Computed values

Calculations on Ge$_\text{Sb}$ in Zr$_{5}$RuSb$_{3}$ [P6$_{3}$/mcm] (1 in 12) with r2SCAN+SOC (remark: doubtful: it includes the strain energy of another functional's geometry) yield a substitution energy E$_{sub}$ of -0.10 eV.

With r2SCAN, we obtain for Sn$_\text{As}$ (12-fold site) in Ca$_{2}$Mg$_{5}$As$_{3}$N$_{2}$ [I4/mmm] (1 in 12) a substitution energy E$_{sub}$ of 1.54 eV.

Calculations on Ni substituting for Zn (site 4 of 5) in Sr2PtZn7 [C222] (1 in 21) with MACE-MPA-0 (machine-learned potential) (remark: doubtful: it relaxed to a cell whose proportions differ from the given one's by over 8%) yield a substitution energy E$_{sub}$ of 0.00 eV.

With HSE06, we obtain for Pt$_\text{In}$ (site 1 of 2) in InSnSb [R3m] (1 in 8) a substitution energy E$_{sub}$ of -0.45 eV.

Calculations on Au substituting for Ru in RuNi3Al4 [Cmmm] (1 in 4) with PBEsol yield a substitution energy E$_{sub}$ of 1.01 eV.

Calculations on Bi substituting for In in InSiTe3 [P-31m] (1 in 6) with r2SCAN (remark: doubtful: it includes the strain energy of another functional's geometry) yield a substitution energy E$_{sub}$ of 0.46 eV.

With PET-OMat-S (machine-learned potential), we obtain for S$_\text{As}$ in InAl$_{2}$P$_{2}$As [P6$_{3}$mc] (1 in 8) a substitution energy E$_{sub}$ of -0.74 eV.

Calculations on Ga$_\text{Si}$ in MgRuRhSi [F$\bar{4}$3m] (1 in 8) with r2SCAN-L (remark: doubtful: it includes the strain energy of another functional's geometry) yield a substitution energy E$_{sub}$ of 0.60 eV.

Calculations on As$_\text{Ge}$ in SrMg$_{6}$Ge$_{2}$ [P4/mmm] (1 in 8) with rVV10 (remark: doubtful: it includes the strain energy of another functional's geometry) yield a substitution energy E$_{sub}$ of -0.60 eV.

With MACE-MPA-0 (machine-learned potential), we obtain for Y$_\text{La}$ (13-fold site) in La$_{3}$Zn$_{2}$ [I4/mmm] (1 in 15) a substitution energy E$_{sub}$ of 0.02 eV.

Calculations on Cd substituting for Ag in AgCl [P42/mnm] (1 in 16) with PBEsol yield a substitution energy E$_{sub}$ of 0.02 eV.

With PET-OMat-S (machine-learned potential), we obtain for Au$_\text{Ag}$ in MgY$_{2}$Ag [Fm$\bar{3}$m] (1 in 8) a substitution energy E$_{sub}$ of -1.06 eV.

With PBEsol, we obtain for S$_\text{Te}$ in Y$_{2}$BiTe [R$\bar{3}$m] (1 in 7) a substitution energy E$_{sub}$ of -1.07 eV.

Calculations on Nb$_\text{Ta}$ (site 2 of 3) in TiTa$_{3}$Mo$_{4}$ [P4/mmm] (1 in 12) with r2SCAN yield a substitution energy E$_{sub}$ of 0.10 eV.

With BEEF-vdW, we obtain for P$_\text{S}$ (next to 1 Ag, 1 Ga and 2 Zn) in AgZnGaS$_{3}$ [Cm] (1 in 18) (remark: doubtful: it includes the strain energy of another functional's geometry) a substitution energy E$_{sub}$ of 1.88 eV.

Calculations on Sn$_\text{Si}$ (next to 4 Hf and 4 Si) in HfSi$_{2}$ [C2/c] (1 in 20) with vdW-DF2 (remark: doubtful: it includes the strain energy of another functional's geometry) yield a substitution energy E$_{sub}$ of 0.97 eV.

With r2SCAN, we obtain for Cd$_\text{Mn}$ in AlB2-type MnB$_{2}$ (1 in 8) (remark: doubtful) a substitution energy E$_{sub}$ of 4.94 eV.

With MS1, we obtain for Ga$_\text{Zn}$ in AgCuZnSnTe$_{4}$ [I$\bar{4}$] (1 in 5) (remark: doubtful: it includes the strain energy of another functional's geometry) a substitution energy E$_{sub}$ of 0.25 eV.

Calculations on Pd$_\text{Ag}$ (site 3 of 3) in Ag$_{3}$Cu$_{3}$Al [R3m] (1 in 12) with BEEF-vdW (remark: doubtful: it includes the strain energy of another functional's geometry) yield a substitution energy E$_{sub}$ of -0.50 eV.

With r2SCAN+D3(BJ)-ATM, we obtain for Si$_\text{P}$ (site 4 of 4) in Nb$_{8}$As$_{3}$P$_{5}$ [Amm2] (1 in 10) a substitution energy E$_{sub}$ of 1.74 eV.

With PBEsol, we obtain for Sb$_\text{Sn}$ (site 4 of 6) in Sn$_{6}$Ge$_{5}$Si [P3m1] (1 in 24) a substitution energy E$_{sub}$ of 0.20 eV.

With OFR2, we obtain for Se$_\text{Te}$ in Ni$_{5}$InTe [P4/mmm] (1 in 4) (remark: doubtful: it includes the strain energy of another functional's geometry) a substitution energy E$_{sub}$ of -0.09 eV.

Calculations on Nb substituting for Sb in Cu3SbS4 [Pmn21] (1 in 4) with optB88-vdW (remark: doubtful: it includes the strain energy of another functional's geometry) yield a substitution energy E$_{sub}$ of -2.89 eV.

With PBEsol, we obtain for Si$_\text{P}$ in Ba$_{4}$Au$_{2}$AsP [P2/m] (1 in 4) a substitution energy E$_{sub}$ of 2.52 eV.